DFT results

## ZrCuAl (Imma, No. 74)
DFT-r2SCAN results
max. atomic moment: 0.61 μ_B
saturation magnetization: 0.25 T
abs((N_↑ − N_↓)/(N_↑ + N_↓)) at E$_{F}$: 2 %
min(E$_{non}$-FM) − E$_{FM}$: 29 meV per magnetic atom

## Cs3Mo2Cl9 (P63/mmc)
r2SCAN+U+rVV10 results
max. atomic moment: 2.04 μ_B
saturation magnetization: 0.00 T
min(E$_{non}$-FM) − E$_{FM}$: -50 meV per magnetic atom

## TlPdF$_{3}$ (Fd$\bar{3}$m, No. 227)
DFT-r2SCAN results
max. atomic moment: 1.37 μ_B
saturation magnetization: 0.00 T
min(E$_{non}$-FM) − E$_{FM}$: -65 meV per magnetic atom

## Cs$_{2}$PbCrCl$_{6}$ (C2/c, No. 15)
r2SCAN+U+rVV10 results
remark: the magnetic order is undecided
max. atomic moment: 3.43 μ_B
saturation magnetization: 0.15 T
min(E$_{non}$-FM) − E$_{FM}$: 0.0 meV per magnetic atom